First-principles data

methylated a-SiO2 (SiOCH model) with 2.8 Si-CH3 and 1.4 OH per nm², reaction [C2H3O2]* + Hf(NMe2)4 → NMe2* + [C2H3O2]Hf(NMe2)3 (Hf(NMe2)4 = tetrakis(dimethylamido)hafnium) at a full inhibitor layer of acetic acid (bound by AcOH + OH* → C2H3O2* + H2O; 0.7 per nm²), in-plane cell area 1.45 nm², pressure of the gas 10 Pa; transition-state theory on rev-vdW-DF2//r2SCAN+rVV10 (remark: not checked against measurements; a higher saddle may lie on the way; an unconfirmed saddle; one patch of a glass that a learned potential made; the by-product is still bonded; the slab may have a lower form; with estimated vibrations); log₁₀ of the net reaction rate per surface site (s⁻¹) at 150 °C, side reactions ignored -12.3; log₁₀ of the net reaction rate per surface site (s⁻¹) at 250 °C, side reactions ignored -11.0; log₁₀ of the net reaction rate per surface site (s⁻¹) at 350 °C, side reactions ignored -10.1
amorphous Al2O3 surface with an OH density of 7.2 nm⁻², reaction O-H* + Ru(EtCp)2 → O-Ru(EtCp)* + EtCpH (Ru(EtCp)2 = bis(ethylcyclopentadienyl)ruthenium) at a full inhibitor layer of ethanol (bound by EtOH + OH* → C2H5O* + H2O; 5.4 per nm²), less one molecule per cell,, in-plane cell area 1.11 nm², pressure of the gas 10 Pa; transition-state theory on r2SCAN+rVV10 (remark: not checked against measurements; no saddle was found; one patch of a glass that a learned potential made; the products lie above the transition state; the slab has a lower form; with estimated vibrations); log₁₀ of the net reaction rate per surface site (s⁻¹) at 150 °C, side reactions ignored -22.0; log₁₀ of the net reaction rate per surface site (s⁻¹) at 250 °C, side reactions ignored -18.2; log₁₀ of the net reaction rate per surface site (s⁻¹) at 350 °C, side reactions ignored -15.7
a-Si3N4 with an areal density of 4.3 per nm² for NH2 and 4.3 per nm² for NH, reaction N-H* + Si2H6 → N-SiH3* + SiH4, in-plane cell area 1.16 nm², pressure of the gas 10 Pa; transition-state theory on optB88-vdW//r2SCAN+rVV10 (remark: r2SCAN+rVV10 missed its lab check on sticking probabilities; a lower path may exist; its edge-sharing tetrahedra may be unusually reactive; one patch of a glass that a learned potential made; the slab has a lower form; with estimated vibrations); log₁₀ of the net reaction rate per surface site (s⁻¹) at 150 °C, side reactions ignored -8.8; log₁₀ of the net reaction rate per surface site (s⁻¹) at 250 °C, side reactions ignored -6.9; log₁₀ of the net reaction rate per surface site (s⁻¹) at 350 °C, side reactions ignored -5.6; log₁₀ of the net reaction rate per surface site (s⁻¹) at 450 °C, side reactions ignored -4.7
clean Ru(0001) surface, reaction iPrOH → OiPr* + H* (by O-H scission; iPrOH = isopropanol), in-plane cell area 1.01 nm², pressure of the gas 10 Pa; transition-state theory on optB88-vdW//r2SCAN+rVV10 (remark: r2SCAN+rVV10 missed its lab check on sticking probabilities; assumes that the H is carried off; with estimated vibrations); log₁₀ of the net reaction rate per surface site (s⁻¹) at 150 °C, side reactions ignored 4.3; log₁₀ of the net reaction rate per surface site (s⁻¹) at 250 °C, side reactions ignored 3.7; log₁₀ of the net reaction rate per surface site (s⁻¹) at 350 °C, side reactions ignored 3.2; log₁₀ of the net reaction rate per surface site (s⁻¹) at 450 °C, side reactions ignored 2.9
tungsten (110) surface with an ordered (2×1) oxygen adlayer in three-fold hollows at half-monolayer coverage, reaction H2 → H* + H*, in-plane cell area 1.13 nm², pressure of the gas 10 Pa; transition-state theory on r2SCAN+rVV10 (remark: this method missed its lab check on barriers; assumes that the H is carried off; the saddle may be that of another motion; with estimated vibrations); log₁₀ of the net reaction rate per surface site (s⁻¹) at 150 °C, side reactions ignored 3.2; log₁₀ of the net reaction rate per surface site (s⁻¹) at 250 °C, side reactions ignored 3.3; log₁₀ of the net reaction rate per surface site (s⁻¹) at 350 °C, side reactions ignored 3.4; log₁₀ of the net reaction rate per surface site (s⁻¹) at 450 °C, side reactions ignored 3.5
amorphous HfO2 surface with an OH density of 6.7 nm⁻², reaction O-H* + HfCp2Me2 → O-Hf(C5H5)2Me* + CH4 (HfCp2Me2 = bis(cyclopentadienyl)dimethylhafnium) at a full inhibitor layer of bis(dimethylamino)dimethylsilane (bound by SiMe2(NMe2)2 + H* → SiC4H12N* + C2H7N; 1.7 per nm²), less one molecule per cell,, in-plane cell area 1.19 nm², pressure of the gas 10 Pa; transition-state theory on HSE06-D3(BJ)//r2SCAN+rVV10 (remark: not checked against measurements; one patch of a glass that a learned potential made; with estimated vibrations); log₁₀ of the net reaction rate per surface site (s⁻¹) at 150 °C, side reactions ignored -2.7; log₁₀ of the net reaction rate per surface site (s⁻¹) at 250 °C, side reactions ignored -1.0; log₁₀ of the net reaction rate per surface site (s⁻¹) at 350 °C, side reactions ignored -1.3
TiN(100) (clean surface), reaction [C5H4N]* + MoF6 → F* + [C5H4N]MoF5* at a full inhibitor layer of pyridine (bound by pyridine → C5H4N* + ½ H2; 4.5 per nm²), in-plane cell area 1.78 nm², pressure of the gas 10 Pa; transition-state theory on optB88-vdW//r2SCAN+rVV10 (remark: not checked against measurements; each molecule is taken to wait as the bound ion; from a constrained structure, not a true saddle; in the adsorbed product the ligand only bridges to the surface; its electronic state is in doubt; the adsorbed precursor is ionized, so this holds only at about one per cell; the product can fall back, so it assumes a further step that takes 1 s; the top may be a constrained point on the way into the layer; with estimated vibrations); log₁₀ of the net reaction rate per surface site (s⁻¹) at 250 °C, side reactions ignored -13.0; log₁₀ of the net reaction rate per surface site (s⁻¹) at 400 °C, side reactions ignored -8.0; log₁₀ of the net reaction rate per surface site (s⁻¹) at 550 °C, side reactions ignored -6.7
clean Cu(111) surface, reaction Ru(tmm)(CO)3 → Ru(tmm)(CO)2* + CO* (Ru(tmm)(CO)3 = tricarbonyl(trimethylenemethane)ruthenium) at a full inhibitor layer of aniline (bound by aniline → C6H6N* + ½ H2; 5.4 per nm²), in-plane cell area 1.48 nm², pressure of the gas 10 Pa; transition-state theory on r2SCAN+rVV10 (remark: not checked against measurements; a higher saddle may lie on the way; a surface atom is drawn up, over an unknown barrier; an unconfirmed saddle; the product can fall back, so it assumes a further step that takes 1 s; with estimated vibrations); log₁₀ of the net reaction rate per surface site (s⁻¹) at 150 °C, side reactions ignored -35.2; log₁₀ of the net reaction rate per surface site (s⁻¹) at 250 °C, side reactions ignored -31.0; log₁₀ of the net reaction rate per surface site (s⁻¹) at 350 °C, side reactions ignored -28.1